* normally coordinated O atom near the a-Al$_{2}$O$_{3}$/bixbyite In$_{2}$O$_{3}$(001) interface, 3.1 Å into the amorphous Al2O3 from interface 2, total charge +1, reaction: O-H → H on another O, sought towards the channel's middle: r2SCAN + harmonic transition-state theory (remark: one path at one site in one model; may include a change elsewhere in the stack; an end point may not be fully relaxed; only H's modes are counted; no tunnelling; not checked against measurements) factor by which the forward reaction is faster with hydrogen than with deuterium at 125 °C 3.8, factor by which the forward reaction is faster with hydrogen than with deuterium at 400 °C 2.4